First-principles data

InAl₂N₃ (space group P3̄m1, #164) was studied in DFT (PBEsol), where its theoretical density equals 6.016 g/cc, its average distance from each atom to its closest neighbor equals 2.097 angstrom, its a-axis lattice constant equals 3.003 angstrom, its lattice parameter c equals 7.450 angstrom and its average distance from the In site to its 6 nearest neighbors equals 2.264 angstrom.
Al₂AsP (space group P4̄m2, #115) (periodic 4/4 multilayer) was studied in DFT (PBEsol), where its theoretical density equals 3.057 g/cc, its average distance from each atom to its closest neighbor equals 2.412 angstrom, its a-axis lattice constant equals 3.947 angstrom, its lattice parameter c equals 22.30 angstrom, its P–neighbour distance averaged over the 4 closest atoms equals 2.386 angstrom and its As–neighbour distance averaged over the 4 closest atoms equals 2.446 angstrom.
Hf₂TiZrN₄ (space group I4̄m2, #119) was studied in DFT (PBEsol), where its theoretical density equals 10.35 g/cc, its average distance from each atom to its closest neighbor equals 2.213 angstrom, its a-axis lattice constant equals 4.460 angstrom, its lattice parameter c equals 8.902 angstrom and its average distance from the Zr site to its 6 nearest neighbors equals 2.237 angstrom.
Cu2Ge (space group P4/nmm) was studied in DFT (PBEsol), where its theoretical density equals 8.258 g/cc, its average distance from each atom to its closest neighbor equals 2.455 angstrom, its a-axis lattice constant equals 3.669 angstrom, its lattice parameter c equals 5.965 angstrom and its average distance from the Ge site to its 9 nearest neighbors equals 2.562 angstrom.